First-principles data

| compound | symmetry | system | functional | result | experiment |
|---|---|---|---|---|---|
| CaPtO3 | Cmcm | - | r2SCAN+rVV10 | density 8.32 g/cm³; energy above competing phases -36 meV/atom; cohesive energy 5.23 eV/atom | - |
| MgNi2O4 | P2/m | - | r2SCAN+U | formation energy -1.58 eV per atom | - |
| BaAu2SnSe4 | P422 | - | r2SCAN | magnetic moment 0.00 μB per atom | - |
| Br1 F2 In1 | P4₂/mnm | - | r2SCAN | density 5.15 g/cm³; energy above competing phases 26 meV/atom; cohesive energy 3.54 eV/atom | - |
| CaZrO₃ (calcium zirconate) | R3c | - | r2SCAN | shear modulus 78 GPa; Young's modulus 200 GPa | CaZrO3 (Pnma): Young's modulus = 180 GPa (ceramic) |
| PbS | C2/m | - | r2SCAN+rVV10 | magnetic moment 0.00 μB per atom | - |
| MnCo3Al2 | P4/mmm | - | r2SCAN | density 6.87 g/cm³; energy above competing phases 28 meV/atom; cohesive energy 4.49 eV/atom; states at Fermi level 0.34 per eV per atom | - |
| Er2 Si3 Zn1 | Fmmm | - | r2SCAN | density 7.31 g/cm³; energy above competing phases 3 meV/atom; states at Fermi level 0.20 per eV per atom | - |
| Ag1 In1 Te3 Zn1 | Cm | neutral vacant silver site (VAg), Ag-rich | r2SCAN+rVV10 | formation energy 0.28 eV | - |
| Be1 Cu3 Mg2 | P6₃/mmc | (101̄2) slab | PBEsol | surface energy 1.54 J/m² | - |
| Gd3NiAlO7 | P63 | - | r2SCAN | formation energy -3.19 eV per atom | - |
| Sb9Te4 | R-3m | - | r2SCAN+D4 | theoretical band gap 0.00 eV | - |
| double perovskite Ca₂FeTaO₆ | - | ion: H, by: interstitial, directions: 3 | r2SCAN+U (on a learned potential's structures, which DFT didn't relax again where its forces were small, with any size correction from that potential's own relaxations) | migration barrier for interstitial H in all three directions 0.45 eV | - |
| Al₂Se₃ (aluminum selenide) | Imm2 | - | HSE06 | formation energy -0.98 eV per atom | Al2Se3 (hexagonal): formation enthalpy = -567 kJ/mol (298.15 K) |
| Li13 N28 W15 | R3 | - | r2SCAN | volume 9.6 Å³ per atom | - |
| Mg5 O4 Te1 | P4̄2₁m | - | r2SCAN | theoretical least direct gap 1.95 eV | - |
| Hf3 Ni3 Sb4 | I4̄3d | - | r2SCAN | density 10.78 g/cm³; energy above competing phases 52 meV/atom; cohesive energy 4.93 eV/atom | - |
| N9 P1 Ra1 Si5 | Pmn2₁ | interstitial chlorine atom (Clᵢ) | r2SCAN, against HSE06's band edges | defect's donor level, below the conduction-band bottom 2.01 eV; defect's deepest level, from the nearer band edge 2.01 eV; defect's acceptor level, above the valence-band top 2.70 eV | - |
| Ni17 Si7 Ti6 | I4mm | neutral vacant nickel site (VNi) | r2SCAN | change of the net moment by a vacancy 0.00 μB | - |
| As1 Sb1 Sc2 | P4/nmm | - | r2SCAN | density 5.17 g/cm³; energy above competing phases 37 meV/atom; cohesive energy 4.69 eV/atom; states at Fermi level 0.14 per eV per atom | - |
| Y2WO6 | P42/mnm | - | r2SCAN | shear modulus 73 GPa; Young's modulus 191 GPa | - |
| Ca9 O12 Y2 | C2/m | - | HSE06 | theoretical band gap 5.05 eV | - |
| RbBa3Hf3O8F3 | P4/nmm | - | HSE06 | theoretical least direct gap 5.48 eV | - |
| C3 Hf4 K2 O6 Zr2 | C2/m | compare: mixture | LDA against the same mixture relaxed again | energy in LDA above the mixture of its competing phases 42 meV per atom | - |